formula, system, method, lowest of the three vibrational frequencies of N (host atoms fixed) [cm⁻¹], second lowest of the three N normal-mode frequencies in a rigid host [cm⁻¹], "N vibrational frequency (highest of three modes, frozen lattice) [cm⁻¹]"
surface-bound atomic nitrogen on rhodium (110), "1.6 N atoms per nm², energetically preferred site", rev-vdW-DF2, 174, 562, 634